DFT results

the reaction Al(CH3)2Cl* → Al(CH3)Cl* + CH3* on Al/Co-terminated CoAl(110) precovered with 1.9 (EtCp) per nm², 1.6 nm² cell by harmonic transition-state theory on rev-vdW-DF2 (remark: this method missed its lab check on clean surfaces' barriers; may be too fast, as any rise to the separated fragments isn't counted) -> log10 γ (reaction probability per gas-phase collision with the surface, no blocking by the layer, 300 °C) 0.0
fluorinated rutile SnO<sub>2</sub>(110) slab (initially 4.7 terminal F nm⁻² and 4.7 μ-F nm⁻²) with 0.8 O nm⁻² exchanged for 2 F each, reaction O(surface) + 2 HF(g) → 2 F(surface) + H2O(g), periodic surface cell, 1.29 nm² in area by rev-vdW-DF2//r2SCAN+rVV10 (remark: not checked against measurements; a rebuilt layer, which a real surface needn't reach; sensitive to the slab's thickness) -> average reaction energy from zero to this coverage 0.10 eV